Computed values

Ru2Al3 (I4/mmm), Sc incorporated on the Al sublattice (ScAl), lowest-energy inequivalent site
functional: r2SCAN
remark: not checked against measurements
solution energy (against bulk Sc and bulk Al): 0.10 eV

AlN(10-10), with one OH on each top Al and one H on each top N, after replacing 2.2 OH per nm² by Br, reaction OH(surface) + 1/2 Br2(g) → Br(surface) + 1/2 O2(g) + 1/2 H2(g), 0.93 nm² cell
functional: HSE06//r2SCAN+rVV10
remark: not checked against measurements; the starting surface has a lower form
mean reaction energy (from zero up to this coverage): 1.96 eV